cubic NbMo2Cr (F-43m, cubic)
functional: DFT-r2SCAN
density of states at the Fermi level: 0.46 per eV per atom

cubic V2WCr (Fm-3m, cubic)
functional: DFT-r2SCAN
density of states at the Fermi level: 0.70 per eV per atom

Cs3ThU3Se8 (R-3m)
functional: r2SCAN+rVV10
density of states at the Fermi level: 0.040 per eV per atom

cubic SrPtSi (P213, cubic)
functional: DFT-r2SCAN
density of states at the Fermi level: 0.17 per eV per atom

trigonal Fe5Co (P-3m1, trigonal)
functional: DFT-r2SCAN
density of states at the Fermi level: 0.64 per eV per atom

CoBr3 (C2/m)
functional: r2SCAN+U+rVV10
density of states at the Fermi level: 0.84 per eV per atom

orthorhombic YPd2Al5 (Immm, orthorhombic)
functional: DFT-r2SCAN
density of states at the Fermi level: 0.25 per eV per atom

tetragonal MgCu5Zn4 (P4/mmm, tetragonal)
functional: DFT-r2SCAN
density of states at the Fermi level: 0.24 per eV per atom

rhombohedral ScCu9Sn2 (R-3m, rhombohedral)
functional: DFT-r2SCAN
density of states at the Fermi level: 0.50 per eV per atom

monoclinic EuTeO4 (P2, monoclinic)
functional: DFT-r2SCAN
density of states at the Fermi level: 0.72 per eV per atom

monoclinic Ca8CuAu2 (Cm, monoclinic)
functional: DFT-r2SCAN
density of states at the Fermi level: 0.80 per eV per atom

Sr4Pd (Pm-3m)
functional: DFT-r2SCAN
density of states at the Fermi level: 0.68 per eV per atom

Pd3BiSb (C2/m)
functional: DFT-r2SCAN
density of states at the Fermi level: 0.40 per eV per atom

rhombohedral Y8CP3Te4 (R-3m, rhombohedral)
functional: r2SCAN+rVV10
density of states at the Fermi level: 0.35 per eV per atom

monoclinic Mg2Ag4ZnGa2 (C2/m, monoclinic)
functional: DFT-r2SCAN
density of states at the Fermi level: 0.27 per eV per atom

tetragonal HfZrSb (I4/mmm, tetragonal)
functional: DFT-r2SCAN
density of states at the Fermi level: 0.57 per eV per atom

orthorhombic ScTi5Ru6 (Immm, orthorhombic)
functional: DFT-r2SCAN
density of states at the Fermi level: 0.23 per eV per atom

monoclinic AgZnAl2 (C2/m, monoclinic)
functional: DFT-r2SCAN
density of states at the Fermi level: 0.29 per eV per atom

tetragonal DyPt2Si2 (I4/mmm, tetragonal)
functional: DFT-r2SCAN
density of states at the Fermi level: 0.52 per eV per atom

trigonal Ti6Al2N (P-3m1, trigonal)
functional: DFT-r2SCAN
density of states at the Fermi level: 0.39 per eV per atom

Ba4Au3 (C2/m)
functional: DFT-r2SCAN
density of states at the Fermi level: 0.66 per eV per atom

monoclinic Sr2PdCu2 (C2/m, monoclinic)
functional: DFT-r2SCAN
density of states at the Fermi level: 0.41 per eV per atom

cubic CaLa3P4 (Pm-3m, cubic)
functional: r2SCAN+rVV10
density of states at the Fermi level: 0.68 per eV per atom

tetragonal Sr2Ag3In4Sn (P-4m2, tetragonal)
functional: DFT-r2SCAN
density of states at the Fermi level: 0.38 per eV per atom

Hf8C5N3 (R-3m)
functional: DFT-r2SCAN
density of states at the Fermi level: 0.20 per eV per atom

cubic Hf3Al3N (Fd-3m, cubic)
functional: DFT-r2SCAN
density of states at the Fermi level: 0.41 per eV per atom

tetragonal Ni12As5 (I4/m, tetragonal)
functional: DFT-r2SCAN
density of states at the Fermi level: 0.59 per eV per atom

tetragonal NbPd7 (I4/mmm, tetragonal)
functional: DFT-r2SCAN
density of states at the Fermi level: 0.41 per eV per atom

hexagonal BaAuSb (P63/mmc, hexagonal)
functional: r2SCAN+rVV10
density of states at the Fermi level: 0.030 per eV per atom

monoclinic Nb2V3Mo6 (C2/m, monoclinic)
functional: DFT-r2SCAN
density of states at the Fermi level: 0.62 per eV per atom

trigonal ZrRh3Ga2 (P-3m1, trigonal)
functional: DFT-r2SCAN
density of states at the Fermi level: 0.62 per eV per atom

LaTh3N4 (Cmmm)
functional: DFT-r2SCAN
density of states at the Fermi level: 0.38 per eV per atom